First-principles data

We ran DFT (r2SCAN) on hydrogen at an interstitial site in Zr4Co7Ga intermetallic (R-3m, No. 166) and found that its single-atom hydrogen binding energy in the host is 0.09 eV, its effective volume of one added hydrogen atom is 3.2 Å^3, its change in total magnetization of the cell upon insertion of one H atom is 0.01 Bohr magnetons and its net magnetic moment reduction caused by one added H atom is -0.01 Bohr magnetons.
We ran r2SCAN+rVV10 on CaCdGe2N4 (Pc) and found that its enthalpy of formation is -0.51 eV/atom.
We ran DFT (r2SCAN) on barium tantalum nitride (Ba4TaN4) (P-1, No. 2) and found that its magnetic moment per atom is 0.00 Bohr magnetons per atom.
We ran DFT (r2SCAN) on NiPSe (Pbca, No. 61) and found that its enthalpy of formation is -0.31 eV/atom.
When Li4Mn2V3Sb3O16 (Cm, No. 8) is calculated with r2SCAN+U, the modulus of rigidity is 51 GPa and the Young's modulus E is 133 GPa.
When potassium iridium oxide (K24Ir8O33) (Fmm2, No. 42) (species: O2, start: crystal) is calculated with r2SCANh (remark: the crystal is unstable), the O2 release energy is 0.38 eV per molecule.
When Na5TlCo2Hf2V6O24 (C2/c, No. 15) is calculated with DFT (r2SCAN), the enthalpy of formation is -2.52 eV/atom.
When lanthanum aluminum bromide (LaAlBr6) (C2/c, No. 15) is calculated with r2SCAN+U, at the ground state's structure, the predicted Ce³⁺ 5d level position below the host CBM is 0.81 eV.
We ran vdW-DF-cx on r-BS (R-3m, No. 166) and found that its magnetic moment per atom is 0.00 Bohr magnetons per atom.
When the (312) facet of Fe4Ni5Al10 intermetallic (I4/m, No. 87) (spin polarisation off) is calculated with DFT (PBEsol), the work function Φ is 4.83 eV.
We ran hybrid DFT (HSE06) on lanthanum molybdenum oxide (La2MoO6) (I-42m, No. 121) and found that its enthalpy of formation is -2.94 eV/atom.
We ran the study of adsorption in HSE06+D4 (starting from r2SCAN's structures) on the (10-2) facet of Ni5OF8 (P-1, No. 2) (slab: large) and found that its HSE06-D4 adsorption energy of CO is -1.03 eV.
When Fe2Pt3Al intermetallic (P2/m, No. 10) is calculated with DFT (r2SCAN), the K_0 is 210 GPa.
When the (010) surface of Sr2FeScO5 (Pmc21) (on: anion) is calculated with r2SCAN+U, the energy of adsorption E_ad of H bound to an anion is -0.93 eV.
We ran DFT (r2SCAN) on the (101) surface of V3S4 (C2/m) and found that its ΔE_ads of undissociated N2 at the r²SCAN level is -0.38 eV.
When K3HgInTeS3 (P21/c, No. 14) is calculated with hybrid DFT (HSE06), the theoretical minimum direct band gap is 2.33 eV and the theoretical energy gap including spin-orbit interaction is 2.25 eV.
We ran learned potential, on a structure that it relaxed and DFT didn't on the (110) facet of Heusler Cu2TiIn and found that its CO adsorption energy from a machine learning potential (structure relaxed with that potential, not DFT) is -1.71 eV.
When Mg2PCl (I-42d, No. 122) is calculated with DFT (r2SCAN), the K_0 is 39 GPa.
We ran DFT (r2SCAN) on Ti24Ge5N21 (P3m1, No. 156) and found that its calculated density is 5.66 g cm⁻³, its E_hull (compound itself excluded from the hull) is 26 meV per atom, its cohesive energy E_c is 6.34 eV/atom and its DOS(E_F) is 0.39 per eV per atom.
When lanthanum rhodium palladium silicide (LaRhPdSi2) (I-4m2, No. 119) is calculated with DFT (r2SCAN), the modulus of rigidity is 44 GPa and the Young's modulus E is 118 GPa.
We ran hybrid DFT (HSE06) on Lu2Sc2GaAl3O12 (P-1, No. 2) and found that its theoretical bandgap energy is 6.77 eV.
We ran DFT (r2SCAN) on BaLa3W3ReN12 (R3, No. 146) and found that its cell volume per atom is 13.2 A^3/atom.
We ran DFT (PBEsol) on the (11-26) facet of Zr4W3Re5 intermetallic (R-3m, No. 166) and found that its work function Φ is 4.24 eV.
When Sn3S4 (P21/c) is calculated with HSE06+D3, the magnetic moment per atom is 0.00 Bohr magnetons per atom.